Simulation summary

When an O atom (neighbours Zn at 1.98 Å (which has 4 O), Zn at 2.03 Å (5 O), In at 2.21 Å (6 O), In at 2.30 Å (5 O); 2.4 Å from the defect) at interstitial H (charge 0; as H on metal; nearest metals Zn at 1.7 Å, In at 2.3 Å, Zn at 2.4 Å, Zn at 2.6 Å and In at 3.2 Å) in amorphous In-Zn mixed oxide with a molar In-to-Zn ratio of 2:1 is calculated with HSE06 on r2SCAN geometries (remark: a learned potential made the glass; the structure isn't a minimum in HSE06; this form is never the stable one in HSE06), the one-third of the trace of the ¹⁷O hyperfine tensor is -23.4 MHz, the smallest-magnitude principal component of the oxygen-17 hyperfine interaction is -7.4 MHz, the ¹⁷O hyperfine principal value (intermediate in magnitude) is -7.9 MHz and the ¹⁷O HFC tensor principal value of greatest magnitude is -55.1 MHz.
We ran HSE06 hybrid DFT on missing O atom near the interface of amorphous HfO2 with amorphous In2O3 (interface 1, depth 6.5 Å into a-In2O3, 4 indium neighbors) (remark: one site in one model; a charge may be bound only by the small cell; this method missed its lab check) and found that its isotropic hyperfine coupling constant A_iso of the 115In nucleus with the most spin density, charge state +1 is 958.1 MHz.
When Ag5Pb2O6 (space group P-31m) (r2SCAN lattice parameters and atomic positions) is calculated with LAK + Boltzmann transport with a constant relaxation time (remark: the same calculation in r2SCAN missed its lab check on Hall coefficients for a constant mean free path), the weak-field ordinary Hall coefficient at 295 K with the magnetic field along the a axis is -7.28 ×10⁻¹⁰ m³/C, the low-field ordinary RH (295 K, H ∥ c) is -12.7 ×10⁻¹⁰ m³/C and the low-field ordinary Hall constant at 295 K, averaged over field directions (positive if hole-like) is -9.09 ×10⁻¹⁰ m³/C.
When the reaction O-H* + Hf(NMe2)4 → O-Hf(NMe2)3* + HNMe2 (Hf(NMe2)4 = tetrakis(dimethylamido)hafnium) at a full inhibitor layer of butylamine (bound by BuNH2 + OH* → C4H10N* + H2O; 4.2 per nm²), less one molecule per cell, on amorphous HfO2 with 6.7 OH per nm² (1.19 nm² cell) is calculated with HSE06-D3(BJ)//r2SCAN+rVV10 (remark: not checked against measurements; one patch of a glass that a learned potential made; the separated products may be too high), the ΔE_rxn (separated reactants → separated products) is -1.03 eV.
When La on Hf's site (2.9 Å into the amorphous HfO2 from the electrode's outer plane; nearest its centre are La at 0.0 Å, O at 2.3 Å and O at 2.3 Å) in a stack of amorphous HfO2 between TiN(001) electrodes with 5.2 more O per nm² is calculated with PBEsol on r2SCAN geometries (remark: atoms' shifts narrowly missed their lab check; one small model of the interface; the stack has a lower, rebuilt form; includes a wider rearrangement of the stack; atoms move off their sites), the initial-state contribution to the defect-induced Hf 4f binding-energy shift of an atom 3.5 Å from the defect's center is -0.84 eV, the initial-state contribution to the defect-induced Ti 2p binding-energy shift of an atom 3.5 Å from the defect's center is -0.04 eV, the initial-state contribution to the defect-induced Ti 2p binding-energy shift of an atom 3.6 Å from the defect's center is -0.17 eV and the initial-state contribution to the defect-induced Ti 2p binding-energy shift of an atom 3.7 Å from the defect's center is -0.07 eV.
We ran r2SCAN meta-GGA on an In atom (bonded to 6 O; 3.71 Å from the defect) at interstitial H (charge -1; as H on metal; nearest metals Zn at 1.7 Å, In at 1.8 Å, Zn at 2.8 Å, In at 2.8 Å and Ga at 2.9 Å) in amorphous InGaZnO4 (remark: such values missed their lab check, which had only other elements; a learned potential made the glass; usually not the lowest form at this charge) and found that its ¹¹⁵In quadrupolar coupling constant C_Q is -321 MHz and its quadrupole asymmetry parameter η is 0.67.
When bis(cyclopentadienyl)ruthenium adsorbed on a full inhibitor layer of (dimethylamino)trimethylsilane (bound by SiMe3(NMe2) → SiC5H14N* + ½ H2; 1.9 per nm²) on clean (0001) surface of ruthenium (1.57 nm² surface unit cell) is calculated with transition-state theory on rev-vdW-DF2//r2SCAN+rVV10 (remark: not checked against measurements; with estimated vibrations), the Arrhenius desorption activation energy of the intact molecule at 250 °C is 0.37 eV, the common logarithm of k_des in s⁻¹ for the molecularly adsorbed species leaving intact at 150 °C is 11.9 and the common logarithm of k_des in s⁻¹ for the molecularly adsorbed species leaving intact at 250 °C is 12.8.
We ran PBEsol on rescaled r2SCAN geometries on a free-standing 0.8 nm diameter [010] nanowire of NiSi (space group Pnma) (14 atoms per repeat, as Ni7Si7) (remark: this method missed its lab check on elements' work functions; partly reconstructed from the ideal cut) and found that its WF is 4.59 eV.
We ran optB88-vdW//rev-vdW-DF2 on the formation of Al(N(CH3)2)* and F* from Al(N(CH3)2)F* on the CoAl(110) surface terminated by aluminum and cobalt (remark: the same calculation in rev-vdW-DF2 missed its lab check) and found that its reaction barrier measured from the adsorbed reactant is 1.00 eV.
We ran LAK on r2SCAN geometries on an O atom (bonded to 3 In; 3.04 Å from the defect) at an O vacancy (charge +2; the missing O was bonded to 3 In; nearest metals In at 2.2 Å, In at 2.5 Å, Ga at 2.7 Å, Zn at 2.7 Å and Zn at 2.8 Å) in amorphous In-Ga-Zn oxide (In:Ga:Zn = 2:1:1) (remark: such values missed their lab check; a learned potential made the glass; includes a lasting rearrangement of the glass) and found that its ¹⁷O quadrupolar coupling constant C_Q is 4.10 MHz.
We ran r2SCAN+rVV10 on the reaction HfCp(NMe2)3 → Hf(C5H5)(NMe2)2* + NMe2* (HfCp(NMe2)3 = (cyclopentadienyl)tris(dimethylamido)hafnium) at a full inhibitor layer of hexanethiol (bound by HexSH → C6H13S* + ½ H2; 6.1 per nm²), less one molecule per cell, on bare W(110) (1.48 nm² cell) (remark: not checked against measurements; from a constrained structure, not a true saddle; the inhibitors move aside, over an unknown barrier; the reference layer relaxed to a lower form) and found that its transition-state energy referenced to the reactants at infinite separation is 8.05 eV, its energy barrier with respect to the adsorbed state is 8.82 eV and its change in transition-state energy due to the inhibitor (inhibited − uninhibited, most favorable site on each) is 11.02 eV.
When monoclinic (P21/c) HfO2 with Sc on 3.12% of the cation sites and Nb on 3.12% of the cation sites (stress-free, one quasi-random Hf30ScNbO64 cell) is calculated with HSE06 hybrid DFT, the orientationally averaged static dielectric constant, clamped cell is 17.4, the smallest eigenvalue of the static εr tensor at zero strain change is 14.5, the intermediate principal component of the static permittivity tensor (clamped) is 17.9 and the largest eigenvalue of the static dielectric tensor at fixed strain is 19.8.
When the reaction MoO2Cl2(g) + H2(g) → Mo(s) + O2(g) + 2 HCl(g) is calculated with r2SCAN+rVV10//rev-vdW-DF2 (remark: this method missed its lab check, putting depositions too far uphill), the electronic reaction energy ΔEr is 5.29 eV, the thermodynamic driving force as ΔG of reaction at 200 °C, each gas at 1 bar is 4.63 eV, the thermodynamic driving force as ΔG of reaction at 300 °C, each gas at 1 bar is 4.50 eV and the thermodynamic driving force as ΔG of reaction at 400 °C, each gas at 1 bar is 4.36 eV.
We ran transition-state theory on ωB97M-V//r2SCAN+rVV10 on bis(diethylamino)silane adsorbed on amorphous Si3N4 with surface densities of 4.3 NH2 and 4.3 NH per nm² (cell footprint 2.33 nm², gas pressure set to 10 Pa) (remark: not checked against measurements; one patch of a glass that a learned potential made; the slab has a lower form) and found that its common logarithm of the fraction of sites occupied by the intact molecule at equilibrium at 250 °C, disregarding reactions is -5.9.
We ran PBEsol ΔSCF on r2SCAN+rVV10 geometries on a W atom (bonded to 6 F, and to N of the surface) of intact adsorbed WF6 on bare TiN(100) surface (θ = 0.86 nm⁻²) (remark: its lab check passed, but had no case like this; its calibration, in a metal, may not carry over; less sure for a transition metal in a compound) and found that its W 4f7/2 core-level binding energy relative to EF (calibrated against one experimental peak) is 33.69 eV.
When the reaction RuO4 → RuO3* + O* at a full inhibitor layer of 1,3-dimethylimidazol-2-ylidene (bound by IMe → C5H7N2* + ½ H2; 3.4 per nm²), less one molecule per cell, on clean (111) surface of copper (1.48 nm² surface unit cell) is calculated with r2SCAN+rVV10 (remark: the inhibitors move aside, over an unknown barrier), the r‡(Ru–O) for the reacting atoms is 2.52 Å, the r‡(Ru–Cu) for the reacting atoms is 2.62 Å and the r‡(O–Cu) for the reacting atoms is 1.93 Å.
When a Cl atom (in Cl3Ge; bonded to Ge; one of 3 alike) of reacted GeCl4 (split into Cl3Ge (on Si) and Cl (on Si)) on Si(100)-(2×1):H with H–Si–Si–H dimers (θ = 0.85 nm⁻²) is calculated with r2SCAN ΔSCF on r2SCAN+rVV10 geometries (remark: its lab check passed, but had no case like this; other products may be lower), the Cl 2p3/2 XPS binding energy referred to the vacuum level of the surface before adsorption and calibrated to a single measured peak is 203.65 eV.
We ran HSE06-D3(BJ)//r2SCAN+rVV10 on the reaction Ni(acac)* + Hacac(g) → Ni(acac)2* + H* (on O) at a top Ni atom (originally bonded to 5 O) on bare NiO(100) surface (surface unit cell of 1.38 nm²) (remark: not checked against measurements; crowded by its periodic images) and found that its reaction energy of the ligand's uptake is -1.19 eV.
We ran DFT (PBEsol) on the Al adatom on Al-terminated D023 Al3Zr(101) (bulk-terminated, minimum-surface-energy termination) (remark: the same calculation in r2SCAN missed its lab check on pure metals' adatoms) and found that its migration energy along [010] is 0.24 eV, its Arrhenius activation energy for diffusion (formation + migration) in direction [010], stoichiometric material at 300 °C is 0.81 eV, its migration energy barrier transverse to [010] is 0.66 eV and its activation energy Q for diffusion transverse to [010], formation plus migration, at exact stoichiometry and 300 °C is 1.23 eV.
When the gas-phase reaction Si(NHMe)4 → Si(NHMe)3 + NHMe is calculated with PBE0-D3(BJ), the Si-N bond distance to the departing ligand in the reactant complex is 1.717 Å, the summed Wiberg-Mayer bond order to the departing ligand is 0.83, the compliance-based force constant of the bond that breaks is 403 N/m, the q_Bader(LG), reactant (LG = leaving group) is -0.79 e and the ΔE_elec for dissociation into unrelaxed fragments is 445 kJ mol⁻¹.
When an O atom (neighbours Zn at 1.96 Å (which has 4 O), Zn at 2.06 Å (4 O), In at 2.11 Å (6 O), In at 2.13 Å (5 O)) in amorphous indium gallium zinc oxide with an atomic ratio of In:Ga:Zn = 3:1:2 (quenched structure 4, no defects, broadening of 1 eV, energy axis shifted so the ZnO peak matches experiment) is calculated with LAK with a full core hole on r2SCAN geometries (remark: not checked against measurements; a learned potential made the glass), the σ_peak (O K-edge absorption, 1st of 3 peaks) is 1.21 Mb, the O K-edge absorption cross section at the 2nd of 3 peaks is 0.63 Mb and the photoabsorption cross-section σ at the 3rd of 3 O K-edge peaks is 0.47 Mb.
We ran r2SCAN-D4//ωB97X-D3(BJ) on the gas-phase DI process e⁻ + SnF2(OH)2 → 2e⁻ + SnF2(OH)⁺ + OH (remark: not checked against measurements) and found that its thermodynamic energy threshold E_thr at 0 K is 12.96 eV.
We ran B2GP-PLYP-D3(BJ)//ωB97X-D3(BJ) on the gas-phase dissociative ionization e⁻ + InCl2(PH3) → InCl2 + PH3⁺ + 2 e⁻ (remark: not checked against measurements) and found that its thermodynamic energy threshold E_thr at 0 K is 10.17 eV.
When a Ga atom (neighbours O at 1.86, 1.86, 1.89 and 1.94 Å; nearest metal Ga at 3.09 Å; 4.28 Å from the defect) at an O vacancy (charge +1; the missing O was bonded to 2 Ga and 2 Zn; nearest metals Ga at 1.8 Å, Ga at 2.0 Å, Zn at 2.5 Å, Zn at 2.5 Å and Zn at 2.8 Å) in amorphous Ga-Zn mixed oxide with a molar Ga-to-Zn ratio of 2:1 is calculated with r2SCAN meta-GGA (remark: a learned potential made the glass; this form is never the stable one in HSE06), the s-like net spin within the atom's PAW radius is 0.021 electrons, the p spin population ρp inside the atom's PAW sphere is 0.012 electrons and the atomic d spin population ρd within the PAW radius is 0.001 electrons.